Computed values

We ran LAK on r2SCAN geometries on an O atom (bonded to 4 Zn; 2.81 Å from the defect) at an O vacancy with one H 3.9 Å away (charge -1; as H on metal; the missing O was bonded to 1 Ga and 3 Zn; the metals nearest to the vacant site are Zn at 1.5 Å, Zn at 1.6 Å, Zn at 1.8 Å, Zn at 2.0 Å and Zn at 3.3 Å) in amorphous GaZnO_x (Ga/Zn = 1/2) (remark: such values missed their lab check; a learned potential made the glass; metals trap two of the electrons, and in HSE06 such forms are almost never as stable as charge +1) and found that its ¹⁷O quadrupolar coupling constant C_Q is 2.32 MHz.
We ran HSE06 on r2SCAN geometries on an O atom (bonded to 2 In and 2 Ga; 2.66 Å from the defect) at an O vacancy holding one H (charge +1; as H on metal; the missing O was bonded to 2 In and 1 Ga; nearest metals Ga at 1.9 Å, In at 2.3 Å, In at 2.6 Å, In at 3.2 Å and In at 3.4 Å) in amorphous InGaO_x (In/Ga = 2/1) (remark: such values missed their lab check; a learned potential made the glass; the sign means little, as η is near 1) and found that its ¹⁷O quadrupolar coupling constant C_Q is 2.39 MHz.
When an O atom (bonded to 2 Ga and 1 Zn; 3.73 Å from the defect) at interstitial H (charge +1; as a hydroxyl; nearest metals Ga at 2.4 Å, Zn at 2.6 Å, Ga at 2.6 Å, Zn at 3.1 Å and Ga at 3.1 Å) in amorphous GaZnO_x (Ga/Zn = 5/1) is calculated with DFT-r2SCAN (remark: such values missed their lab check; a learned potential made the glass; includes a lasting rearrangement of the glass), the ¹⁷O quadrupolar coupling constant C_Q is 6.03 MHz and the electric field gradient asymmetry parameter is 0.45.
When an O atom (bonded to 2 Ga and 1 Zn; 3.29 Å from the defect) at an O vacancy holding two H (charge 0; as two H on metals; the missing O was bonded to 3 Ga; nearest metals Ga at 1.8 Å, Ga at 2.1 Å, Ga at 2.2 Å, Zn at 3.4 Å and Ga at 3.5 Å) in amorphous GaZnO_x (Ga/Zn = 2/1) is calculated with HSE06 on r2SCAN geometries (remark: such values missed their lab check; a learned potential made the glass), the ¹⁷O quadrupolar coupling constant C_Q is 5.46 MHz.
When an O atom (bonded to 2 Ga and 1 Zn; 2.67 Å from the defect) at an O vacancy (charge +2; the missing O was bonded to 1 Ga and 2 Zn; nearest metals Ga at 2.3 Å, Zn at 2.4 Å, Zn at 2.9 Å, Ga at 2.9 Å and Ga at 3.1 Å) in amorphous Ga-Zn oxide (Ga:Zn = 1:1) is calculated with DFT-r2SCAN (remark: such values missed their lab check; a learned potential made the glass), the ¹⁷O quadrupolar coupling constant C_Q is 6.90 MHz and the electric field gradient asymmetry parameter is 0.47.
When an O atom (bonded to 4 In; 2.63 Å from the defect) at an O vacancy (charge +2; the missing O was bonded to 3 In and 1 Ga; nearest metals In at 2.2 Å, Ga at 2.2 Å, In at 2.3 Å, In at 2.5 Å and In at 3.3 Å) in amorphous InGaO_x (In/Ga = 3/1) is calculated with DFT-r2SCAN (remark: such values missed their lab check; a learned potential made the glass; the structure isn't a minimum in HSE06), the ¹⁷O quadrupolar coupling constant C_Q is 2.19 MHz and the electric field gradient asymmetry parameter is 0.81.
When an O atom (bonded to 2 Ga and 1 Zn; to 1 In, 2 Ga and 1 Zn without the defect; 3.51 Å from the defect) at interstitial H (charge -1; as a hydroxyl; nearest metals Ga at 2.5 Å, Zn at 2.5 Å, Ga at 2.5 Å, Ga at 2.5 Å and Ga at 2.7 Å) in amorphous multicomponent oxide with In, Ga and Zn cations in a mole ratio of 1:4:1 is calculated with LAK on r2SCAN geometries (remark: such values missed their lab check; a learned potential made the glass; metals trap two of the electrons, and in HSE06 such forms are almost never as stable as charge +1; includes a lasting rearrangement of the glass), the ¹⁷O quadrupolar coupling constant C_Q is 4.36 MHz.
We ran LAK on r2SCAN geometries on an O atom (bonded to 1 In, 2 Ga and 1 Zn; 2.47 Å from the defect) at an O vacancy holding two H (charge +2; as one H on metal and a hydroxyl; the missing O was bonded to 1 In and 2 Ga; nearest metals Ga at 1.8 Å, In at 2.2 Å, Ga at 2.5 Å, Ga at 3.4 Å and Ga at 3.8 Å) in amorphous multicomponent oxide with In, Ga and Zn cations in a mole ratio of 2:3:1 (remark: such values missed their lab check; a learned potential made the glass) and found that its ¹⁷O quadrupolar coupling constant C_Q is 1.41 MHz.
When an O atom (bonded to 4 Zn; 3.72 Å from the defect) at an O vacancy with one H 2.2 Å away (charge -1; as H on metal; the missing O was bonded to 1 In and 3 Zn; the metals nearest to the vacant site are Zn at 1.6 Å, In at 1.9 Å, Zn at 2.1 Å, Zn at 2.2 Å and Zn at 3.2 Å) in amorphous InZnO_x (In/Zn = 1/3) is calculated with LAK on r2SCAN geometries (remark: such values missed their lab check; a learned potential made the glass; the structure isn't a minimum in HSE06; it may ionize in a larger cell; metals trap two of the electrons, and in HSE06 such forms are almost never as stable as charge +1), the ¹⁷O quadrupolar coupling constant C_Q is 1.29 MHz.
When an O atom (bonded to 2 Ga and 2 Zn; 3.30 Å from the defect) at an O vacancy (charge 0; the missing O was bonded to 1 In, 1 Ga and 1 Zn; nearest metals Ga at 1.7 Å, Zn at 1.7 Å, In at 2.2 Å, In at 3.0 Å and Zn at 3.3 Å) in amorphous multicomponent oxide with In, Ga and Zn cations in a mole ratio of 2:1:3 is calculated with DFT-r2SCAN (remark: such values missed their lab check; a learned potential made the glass), the ¹⁷O quadrupolar coupling constant C_Q is -2.79 MHz and the electric field gradient asymmetry parameter is 0.76.
When an O atom (bonded to 2 In and 2 Zn; 3.57 Å from the defect) at interstitial H (charge -1; as a hydroxyl; nearest metals Zn at 2.4 Å, Zn at 2.5 Å, Zn at 2.6 Å, Zn at 2.8 Å and In at 3.3 Å) in amorphous InZnO_x (In/Zn = 1/1) is calculated with HSE06 on r2SCAN geometries (remark: such values missed their lab check; a learned potential made the glass; it may ionize in a larger cell; metals trap two of the electrons, and in HSE06 such forms are almost never as stable as charge +1), the ¹⁷O quadrupolar coupling constant C_Q is 1.17 MHz.
We ran DFT-r2SCAN on an O atom (bonded to 1 In and 2 Ga; 2.40 Å from the defect) at an O vacancy holding one H (charge -1; as H on metal; the missing O was bonded to 1 In and 2 Ga; nearest metals Ga at 1.6 Å, In at 1.7 Å, Ga at 2.2 Å, Ga at 3.3 Å and In at 3.4 Å) in amorphous InGaO_x (In/Ga = 1/5) (remark: such values missed their lab check; a learned potential made the glass; metals trap two of the electrons, and in HSE06 such forms are almost never as stable as charge +1; includes a lasting rearrangement of the glass) and found that its ¹⁷O quadrupolar coupling constant C_Q is 5.96 MHz and its electric field gradient asymmetry parameter is 0.74.